First-principles data

Q: What does rev-vdW-DF2 give for RuOF on I/Ru(0001) at an I precoverage of 5.9 atoms/nm² (simulation cell of 1.02 nm² in the surface plane) (remark: this method missed its lab check on clean surfaces)?
A: The adsorption energy, with more negative values meaning stronger binding is -4.02 eV and the adsorption energy relative to that on the clean surface (positive = destabilized) is 0.95 eV.

Q: What does RPBE give for diffusion of the Si self-interstitial along the (011) twin boundary in C54 TiSi2 (axes labelled shortest to longest as a, b, c) (remark: not checked against measurements)?
A: The diffusion barrier along [100] is 0.64 eV, the diffusion barrier along [01-1] is 0.36 eV, the lowest activation energy for migration along the boundary minus that in the bulk is 0.28 eV and the migration barrier in the easiest direction minus the bulk's, plus the segregation energy is -0.90 eV.

Task: estimate the rev-vdW-DF2 result for one oxygen atom incorporated on the nickel sublattice of NiSi2 at 0.7 Å below the silicon-terminated (111) face (optimized geometry has O off its nominal site).
Answer: z(O) − z(top atoms of clean surface) 0.89 Å, off-centre displacement of the oxygen atom 1.75 Å, O–Si nearest-neighbour distance 1.72 Å, Bader charge of the oxygen atom -1.56 e and max. host atom displacement 0.72 Å

Q: What does r2SCAN meta-GGA give for H interstitial in low-density amorphous InGaZnO4 (5.53 g/cm³) (q = -1, H–Zn = 1.71 Å, H–In = 1.89 Å, nearest O at 2.46 Å from H) (remark: a learned potential made the glass; this method's wavenumbers just missed their lab check)?
A: The wavenumber of the stiffest harmonic H mode is 1422 cm^-1 and the q_Bader(H) is -0.43 e.

Q: What does r2SCAN+rVV10 give for an O₂Si≡Si• centre near the SiO2/Si(110) interface (1.4 Å into the amorphous SiO2 from interface 1, total charge 0, reaction: Si-H + H′2 → Si-H′ + HH′) (remark: one path at one site in one model; the same calculation in HSE06 missed its lab check)?
A: The energy barrier from the initial state to the transition state is 1.93 eV, the reverse activation energy is 2.37 eV and the reaction energy, ΔE is -0.44 eV.

Task: estimate the r2SCAN with semicore states result for a Ga atom (bonded to 4 O at 1.84 to 1.88 Å) in amorphous In-Ga-Zn oxide (In:Ga:Zn = 1:1:2) (defect-free, quenched sample 6) (remark: such values missed their lab check; a learned potential made the glass; the sign means little, as η is near 1).
Answer: ⁷¹Ga C_Q 12.2 MHz

Q: What does rev-vdW-DF2//r2SCAN+rVV10 give for MoCl5 adsorbed on 4H-SiC(0001), with one OH on each top Si atom (0.98 nm² cell) (remark: not checked against measurements; on the hexagonally stacked one of this polytype's two terraces)?
A: The energy change on adsorption of the intact molecule (negative if bound) is -0.39 eV.

Task: estimate the ωB97M-V//r2SCAN+rVV10 result for H2O on the chlorinated monoclinic HfO2(-111) slab, terminal Cl at 2.3 nm⁻² and bridging Cl at 6.9 nm⁻² (not dissociated, surface concentration 0.76E14 cm-2) (remark: not checked against measurements).
Answer: Ead (negative values indicate attraction to the surface) -0.38 eV